1. hydroxyl-covered monoclinic HfO2(001) with a bridging OH density of 7.6 × 10¹⁴ cm⁻², C atom (in C2H6HfN; bonded to 3 H and N; one of 2 alike) of the adsorbed product of the step O-H* + (O)2Hf(NMe2)2* → (O)3Hf(NMe2)* + HNMe2 (earlier: Hf(NMe2)4 binds at O-H and loses NMe2 as HNMe2, then the grafted group loses NMe2 as HNMe2 to another O-H), adsorbate coverage of 0.95 per nm²: PBEsol ΔSCF on r2SCAN+rVV10 geometries (remark: not checked against measurements; the product may have lower forms) core-level C 1s binding-energy shift relative to C bonded to 3 H and N in gaseous Hf(NMe2)4, a mean over 8 such atoms -0.75 eV
2. amorphous SiO2 with 4.1 OH groups/nm², C atom (in C7H8OSi; bonded to H and 2 C; one of 5 alike) of the adsorbed product of the step O-H* + O-SiPh(OMe)2* → (O)2SiPh(OMe)* + MeOH (earlier: SiPh(OMe)3 binds at O-H and loses OMe as MeOH), adsorbate coverage of 0.69 per nm²: PBEsol ΔSCF on r2SCAN+rVV10 geometries (remark: not checked against measurements; one small patch, and a learned potential made the glass; the surface is metastable, as it has a lower form; the product may have lower forms) core-level C 1s binding-energy shift (relative to C bonded to H and 2 C in gaseous SiPh(OMe)3, a mean over 2 such atoms) 0.16 eV